Crystal; Symmetry; Case; Theory; Remark; Result
amorphous WO3 with 4.1 × 10¹⁴ OH/cm² (model of W native oxide); -; "tetrakis(dimethylamido)hafnium adsorbed on a full inhibitor layer of (dimethylamino)trimethylsilane (bound by SiMe3(NMe2) + H* → SiC3H9* + C2H7N; 2.7 per nm²), less one molecule per cell,, 1.46 nm² supercell"; transition-state theory on rev-vdW-DF2//r2SCAN+rVV10; "not checked against measurements; one patch of a glass that a learned potential made; with estimated vibrations"; log10 of the rate constant of molecular desorption in s⁻¹ (150 °C) 12.7
reaction TiF4(g) + e⁻ → TiF3⁺(g) + F(g) + 2e⁻; -; -; r2SCAN-D4//ωB97X-D3(BJ); not checked against measurements; thermochemical threshold energy at 0 K 15.06 eV
amorphous 4:1:1 indium-gallium-zinc oxide; -; O atom (neighbours In at 2.05 Å (which has 5 O), In at 2.08 Å (6 O), In at 2.11 Å (6 O)), pristine structure from quench run 3, 1 eV line broadening, absolute energy scale set by the measured peak of ZnO; r2SCAN with half a core hole; "not checked against measurements; a learned potential made the glass"; "peak cross-section of the O K-edge absorption (1st of 2 peaks) 0.96 Mb; peak cross-section of the O K-edge absorption (2nd of 2 peaks) 0.90 Mb"
monoclinic HfO2; -; S_O, charge +3, spin 1/2, on the O site with 3 Hf at a mean 2.08 Å, about C1 symmetry, nucleus: S with 2 O at 1.70 to 1.98 Å and 3 Hf at 2.49 to 2.84 Å, part of the defect and with the most spin; PBEsol on HSE06 geometries; "this charge is never the stable one; the sign means little, as η is near 1"; quadrupole coupling eQVzz/h of ³³S -47.3 MHz
quartz (SiO2); P3_221; C_O-B_Si pair, charge 0, C1 symmetry, atom: the defect's B, with 2 O and 1 C as neighbours; r2SCAN; -; "single-atom (Einstein) wavenumber (stiffest axis, with all other atoms held) 1119 cm-1; single-atom (Einstein) wavenumber (middle axis, with all other atoms held) 1073 cm-1; single-atom (Einstein) wavenumber (softest axis, with all other atoms held) 619 cm-1"
Ru; P6_3/mmc; freestanding 1.22-nm-diameter nanowire oriented along the [0001] direction, periodic cell containing 37 atoms; r2SCAN; "this method missed its lab check on elements' work functions; magnetic here, unlike the bulk, perhaps spuriously"; work function 4.50 eV
the reaction MoOF* → MoO* + F* on Mo(110); -; -; r2SCAN+rVV10//rev-vdW-DF2; this method puts whole depositions too far uphill; reaction energy (each species adsorbed separately) 0.42 eV
gaseous W(OMe)3; -; name: trimethoxotungsten; r2SCAN-D4//ωB97X-D3(BJ); -; electronic energy of the quartet relative to the doublet 0.09 eV
CsCl-type IrGa; Pm-3m; r2SCAN structure; r2SCAN; -; mean Fermi velocity 9.01 ×10⁵ m/s
Si(CF3)F2 → SiF2 + CF3 (gas phase); -; -; CCSD(T)//ωB97X-D3(BJ); not checked against measurements; bond dissociation energy at 0 K 1.40 eV
parallel bilayer of boron phosphide on MoS2 midway between AbA Bc and AbA Ca stacking; -; registry given bottom first, anions in caps, strained to a shared lattice constant a; optB86b-vdW; "not checked against measurements; sensitive to the choice of valence shells"; "energy relative to AbA Bc stacking 26.67 meV per unit cell; interlayer spacing between the facing atomic planes 3.440 Å"
Ta(NMe2)5 adsorbed on bare InP(110); -; associative (non-dissociative) adsorption at 0.68 nm⁻²; ωB97M-V//r2SCAN+rVV10; the same calculation in r2SCAN+rVV10 missed its lab check; adsorption energy (negative if bound) -1.64 eV
dissociative attachment of a free electron to SiH(NH2)3 (gas phase, products Si(NH2)3⁻ and H); -; -; r2SCAN-D4//ωB97X-D3(BJ); not checked against measurements; thermochemical threshold energy at 0 K 3.27 eV
the gas-phase reaction CoCp(CO)(OH2) → CoCp(CO) + H2O; -; -; ωB97M-V//PBE0-D3(BJ); "this method missed its lab check; a ground state's spin is unsure"; "bond dissociation enthalpy at 298 K 29.3 kJ/mol; Gibbs energy of reaction at 298 K and 1 bar -5 kJ/mol; Gibbs energy of reaction at 500 K and 1 bar -29 kJ/mol; Gibbs energy of reaction at 700 K and 1 bar -52 kJ/mol"
perovskite-phase KTaO3; -; (001) epilayer, biaxial strain -1%, SG P4mm, pseudocubic a ≤ b, single domain, T = 0 K, const. strain; PBEsol; "the same calculation in r2SCAN+rVV10 missed its lab check; functionals disagree over twofold along one direction; functionals disagree on how polar it is; the cell is polar, so this may be a frozen ferroelectric's response; the soft mode is very sensitive to the pseudopotentials"; "mean static permittivity 84.8; static permittivity normal to the film 87.5; static permittivity along a 83.5; static permittivity along b 83.5; static permittivity along c 87.5"
isolated Zn⁰–Y⁰ atom pair; -; lowest-energy state found, with respect to the isolated atoms; scalar-relativistic Hartree-Fock; not checked against measurements; "interaction energy (0.6 Å apart) 1045.2 eV; interaction energy (0.7 Å apart) 571.0 eV; interaction energy (0.8 Å apart) 330.5 eV; interaction energy (0.9 Å apart) 202.9 eV; interaction energy (1 Å apart) 130.3 eV; interaction energy (1.1 Å apart) 86.23 eV"
a-InGaZnO4 (low density, 5.24 g/cc); -; "In atom (neighbours O at 2.05, 2.10, 2.11, 2.13 and 2.14 Å; nearest metal In at 3.19 Å; 3.24 Å from the defect) at interstitial H (charge 0; as H on metal; nearest metals Zn at 1.8 Å, Ga at 3.1 Å, Zn at 3.2 Å, In at 3.2 Å and In at 3.3 Å)"; LAK on r2SCAN geometries; "a learned potential made the glass; this form is never the stable one in HSE06"; "net s spin on the atom (in its PAW sphere) -0.002 electrons; net p spin on the atom (in its PAW sphere) -0.002 electrons; net d spin on the atom (in its PAW sphere) 0.000 electrons"
amorphous Al2O3 with 7.2 OH per nm²; -; "reaction O-H* + MoO2Cl2 → O-MoO2Cl* + HCl at a full inhibitor layer of 1,2,4-triazole (bound by triazole + OH* → C2H2N3* + H2O; 2.7 per nm²), 1.11 nm² cell"; r2SCAN+rVV10; "not checked against measurements; from a constrained structure, not a true saddle; one patch of a glass that a learned potential made; the slab has a lower form"; "transition-state energy (relative to the separated reactants) -0.39 eV; activation barrier (from the adsorbed state) 0.98 eV"
amorphous Si3N4 with 4.3 NH2 and 4.3 NH per nm²; -; reaction N-H* + SiCl4 → N-SiCl3* + HCl, 1.16 nm² cell, gas at 10 Pa; transition-state theory on rev-vdW-DF2//r2SCAN+rVV10; "this method missed its lab check on sticking probabilities; includes a surface proton's move; its edge-sharing tetrahedra may be unusually reactive; one patch of a glass that a learned potential made; the adsorbed by-product has given its proton to another atom; the slab has a lower form"; "log10 of the net rate per site in s⁻¹, ignoring competing reactions (150 °C) 3.0; log10 of the net rate per site in s⁻¹, ignoring competing reactions (250 °C) 2.5; log10 of the net rate per site in s⁻¹, ignoring competing reactions (350 °C) 2.1; log10 of the net rate per site in s⁻¹, ignoring competing reactions (450 °C) 1.9"
atomic Cl adsorbed on Sc/Si-terminated ScSi(010) (axes c < a < b); -; -; RPBE//rev-vdW-DF2; "the same calculation in rev-vdW-DF2 missed its lab check on binding energies; the program warned about an electronic state"; "harmonic free energy of adsorption at 10 Pa (200 °C) -3.49 eV; harmonic free energy of adsorption at 10 Pa (300 °C) -3.28 eV; harmonic free energy of adsorption at 10 Pa (400 °C) -3.08 eV"
CH2CH2CH2C* → CHCH2CH2C* + H* on Ir(211); -; -; rev-vdW-DF2; this method missed its lab check; activation barrier from the adsorbed reactant 0.24 eV
BO* → B* + O* on Si-terminated tetragonal WSi2(112); -; -; harmonic transition-state theory on optB88-vdW//rev-vdW-DF2; "the same calculation in rev-vdW-DF2 missed its lab check on barriers; the surface itself rearranges; a lower path, on which other bonds change too, may exist; the barrier may be too low, as DFT didn't follow the whole path"; "log10 of the forward rate constant in s⁻¹ (200 °C) -3.6; log10 of the forward rate constant in s⁻¹ (300 °C) -0.7; log10 of the forward rate constant in s⁻¹ (400 °C) 1.3"
amorphous In-Ga-Zn oxide (In:Ga:Zn = 10:1:1); -; "In atom (with a share of the trapped electrons; neighbours O at 2.07, 2.17 and 2.32 Å; nearest metal Zn at 2.65 Å; 2.45 Å from the defect) at interstitial H (charge -1; as a hydroxyl; nearest metals In at 2.4 Å, In at 2.5 Å, In at 2.6 Å, In at 2.9 Å and In at 3.1 Å)"; LAK ΔSCF on r2SCAN geometries; "not checked against measurements; a learned potential made the glass; it may ionize in a larger cell; metals trap two of the electrons, and in HSE06 such forms are almost never as stable as charge +1; without the cell's charged background, about 0.2 eV higher per unit of positive charge"; core-level In 3d binding-energy shift (relative to its element's mean in the defect-free film) -0.50 eV
intermediate in the aqueous oxidation of the Si-H bond of SiF3-H by HO2⁻; -; "3 further explicit waters, etchant at 1 mol/L, multistep oxidation; at this point: adduct"; B3LYP-D4/C-PCM; -; "Si-H distance (bond to the leaving group) 1.482 Å; Si-O distance (new bond) 1.769 Å; angle between the new bond and the bond to the leaving group 83 degrees"
SiH3F adsorbed on Ni/Si-terminated NiSi(111); -; -; detailed balance with unit sticking on rev-vdW-DF2; this method missed its lab check on binding energies; "log10 of the desorption rate constant in s⁻¹ (200 °C) 12.0; log10 of the desorption rate constant in s⁻¹ (300 °C) 12.4; log10 of the desorption rate constant in s⁻¹ (400 °C) 12.7"
wz-GaN:Ca,Nb with 33.3% Ca and 16.7% Nb as percentages of all cation sites; -; zero pressure, one Ga24Ca16Nb8N48 SQS, single-domain state; LDA; "not checked against measurements; functionals disagree widely"; piezoelectric constant e33 1.88 C/m²
a free-standing (111) film of 5 cation layers cut from cubic (fluorite, Fm-3m) CeO2; -; bare; one-shot HSE06 on r2SCAN+rVV10 orbitals and geometries; "not checked against measurements; one-shot gaps come out too wide in this compound; the k-mesh can miss a band edge"; electron affinity (from the bulk band edge, mean of both faces) 2.77 eV
the reaction 5/13 Al3Ta(s) + AlH(CH3)2(g) → 7/13 Al4C3(s) + 5/13 TaC(s) + 7/2 H2(g); -; -; optB88-vdW//rev-vdW-DF2; this method missed its lab check, putting depositions too far uphill; "electronic reaction energy -0.63 eV; reaction free energy with each gas at 1 bar (200 °C) -2.07 eV; reaction free energy with each gas at 1 bar (300 °C) -2.26 eV; reaction free energy with each gas at 1 bar (400 °C) -2.46 eV"
O interstitial in amorphous In-Ga-Zn-O (In:Ga:Zn = 4:2:3); -; at a site where it rests at charge 0 as a peroxide ion, with O bonded to In at 2.12 Å, In at 2.20 Å, In at 2.55 Å, and O bonded to Zn at 1.94 Å, In at 2.18 Å, Ga at 2.23 Å; HISS; "a learned potential made the glass; not checked against measurements, and a related check on crystals missed; a single hole may be bound too weakly; one site in one model; includes a lasting rearrangement of the glass"; "transition level below conduction band (0/-1) 0.64 eV; transition level below conduction band (-1/-2) 1.75 eV; transition level above valence band (0/-1) 2.68 eV; transition level above valence band (-1/-2) 1.56 eV"
isolated Zn⁰–Tc⁰ atom pair; -; lowest-energy state found, with respect to the isolated atoms; scalar-relativistic Hartree-Fock; not checked against measurements; "interaction energy (0.7 Å apart) 586.3 eV; interaction energy (0.8 Å apart) 344.9 eV; interaction energy (0.9 Å apart) 214.2 eV; interaction energy (1 Å apart) 137.8 eV; interaction energy (1.1 Å apart) 90.47 eV; interaction energy (1.2 Å apart) 60.27 eV"
HfSiO4; I4_1/amd; diffusion of O-site F via O vacancies, path: the lowest for long-range travel, charge +1; DD-r2SCAN; "a rival form or path lies close; not checked against measurements"; "migration volume (positive if pressure raises the barrier) -0.2 Å³; slope of the migration barrier with tensile biaxial strain in the (001) plane -3 meV/%; slope of the migration barrier with tensile strain under uniaxial stress along [100] (minimum over orientations) -13 meV/%; slope of the migration barrier with tensile strain under uniaxial stress along [100] (maximum over orientations) 10 meV/%"
CoSi2/N/CoSi2 stack (fluorite (111) leads, both Si-terminated, 8.2 N atoms/nm²); -; layers from bottom to top, close-packed rows in parallel, the two leads related by a twin; PBEsol + Landauer transport; "the same calculation in r2SCAN missed its lab check on sharp joins of pure metals; an idealized interface; may not be converged; a lower structure may exist"; "specific resistance 6.07 fΩ m²; mean electron reflection probability 83.5 %; Landauer conductance per area 0.1376 ×10¹⁵ S/m²"